With r2SCAN, we obtain for Fe1 Li1 Mg1 O3 in Imm2, orthorhombic (under uniaxial strain of -0.75% in the [001] direction) a maximum site-projected spin moment of 4.037 μB, a strain energy per atom of 0.391 meV per atom and a σ_uniaxial (tensile > 0) of -1.719 GPa.
Calculations on a sheet of NpSO5 (+3.6% biaxial strain in its plane) with PBEsol+U yield a maximum site-projected spin moment of 0.784 μB.
Calculations on Fe1 O4 Zn3 in Amm2, orthorhombic (up-up-down magnetic order) with PBEsol+U yield a maximum site-projected spin moment of 3.750 μB and a total energy with respect to the ferromagnetically initialised state of -7.097 meV per Fe atom.
With HSE06, we obtain for La2 Mg1 O6 V1 in R-3, rhombohedral a maximum site-projected spin moment of 0.942 μB.